Calculated properties

formula & space group & theory & ρ_calc [g cm⁻³] & average nearest-neighbor distance [angstrom] & unit-cell edge length a [angstrom] & lattice parameter c [angstrom] & average first-shell bond length around the Zn site [angstrom] \\
\hline
AuAgZn₆ & R3̄m & DFT (PBE) & 9.269 & 2.709 & 4.445 & 21.89 & 2.887 \\